Within DFT-r2SCAN, the (100) surface plane of HgZnS$_{2}$ (space group No. 115) (HgS-terminated, with ZnS beneath, from the bulk band edges) is found to have an electron affinity of 5.17 eV.

The (11$\bar{1}$) surface plane of AgZrO(AsO$_{4}$) (space group No. 15) (Ag-terminated, with O beneath, from the bulk band edges) was studied in DFT-r2SCAN, where its electron affinity equals 4.50 eV.